## SrHf2Pd2 (No. 139), (001)-oriented surface
DFT-r2SCAN results
surface energy: 0.61 J/m2

## ThTe2 (Pnma), (011) surface
r²SCAN+rVV10 results
surface energy: 0.59 J/m2

## Pd3PaSe4 (No. 131), (001)-oriented surface, different surface termination
r²SCAN+rVV10 results
surface energy: 1.16 J/m2

## ZnAl2Rh2O7 (No. 186), (10-12)-oriented surface
DFT-r2SCAN results
remark: may be polar
surface energy: 2.35 J/m2

## Ba3NPo (No. 221), (110)-oriented surface
r²SCAN+rVV10 results
surface energy: 0.34 J/m2

## MoSi2-type rhenium disilicide, (110)-oriented surface
DFT-PBE results
surface energy: 0.42 J/m2

## BaTh2Au3Si3 (No. 187), (0001)-oriented surface, different surface termination
DFT-PBE results
surface energy: 0.88 J/m2

## BaAuSn (No. 44), (010)-oriented surface
DFT-r2SCAN results
surface energy: 0.70 J/m2

## actinium (Ac) (No. 225), (211)-oriented surface
DFT-r2SCAN results
surface energy: 0.70 J/m2

## barium carbodiimide (BaCN2) (No. 58), (010)-oriented surface
r²SCAN+rVV10 results
surface energy: 0.44 J/m2

## SrInSiH (No. 164), (01-12)-oriented surface
r²SCAN+rVV10 results
remark: may be polar
surface energy: 0.85 J/m2

## CaYPt2 (No. 225), (110)-oriented surface
DFT-r2SCAN results
surface energy: 1.00 J/m2

## demicheleite-(Br) (BiSBr) (Pnma), (100) surface
r²SCAN+rVV10 results
surface energy: 0.27 J/m2

## lutetium monosilicide (LuSi) (No. 62), (001)-oriented surface
DFT-PBE results
surface energy: 1.37 J/m2

## K2BeO2 (No. 14), (001)-oriented surface
DFT-r2SCAN results
surface energy: 0.35 J/m2

## Ti3SnB (No. 221), (110)-oriented surface
r²SCAN+rVV10 results
surface energy: 2.47 J/m2

## PbFCl-type lanthanum fluoride sulfide, (111)-oriented surface
r²SCAN+D4 results
surface energy: 0.83 J/m2

## dimanganese boride (Mn2B) (No. 140), (101)-oriented surface
DFT-PBE results
surface energy: 3.00 J/m2

## LaLuAg2 (No. 225), (111)-oriented surface
DFT-r2SCAN results
surface energy: 1.03 J/m2

## Hf2IrPt5 (No. 189), (0001)-oriented surface
DFT-r2SCAN results
surface energy: 1.95 J/m2

## Hg4AuTe5 (No. 44), (110)-oriented surface
DFT-PBE results
surface energy: 0.15 J/m2

## LaRh3B2 (C2/m), (001) surface
DFT-r2SCAN results
surface energy: 1.36 J/m2

## scandium polonide (ScPo) (No. 194), (11-20)-oriented surface
r²SCAN+rVV10 results
surface energy: 0.77 J/m2

## SrNi2B2 (No. 139), (105)-oriented surface, non-spin-polarized
DFT-r2SCAN results
surface energy: 1.46 J/m2

## Zr5Sn4 (No. 193), (11-20)-oriented surface
DFT-r2SCAN results
surface energy: 1.54 J/m2

## PtBe (No. 221), (210)-oriented surface
DFT-PBE results
surface energy: 1.72 J/m2

## LaNiGe2 (No. 63), (131)-oriented surface, non-spin-polarized
DFT-r2SCAN results
surface energy: 1.09 J/m2

## WOSe2 (P4/nbm), (001) surface
r²SCAN+rVV10 results
surface energy: 0.03 J/m2

## La3ThN4 (No. 123), (001)-oriented surface
DFT-PBE results
surface energy: 0.69 J/m2

## Sr2Ru2Al (No. 64), (010)-oriented surface
DFT-r2SCAN results
surface energy: 0.70 J/m2

## AuBe2 (No. 227), (331)-oriented surface
DFT-PBE results
surface energy: 1.51 J/m2

## dihafnium sulfide (Hf2S) (No. 194), (10-10)-oriented surface
DFT-r2SCAN results
surface energy: 1.84 J/m2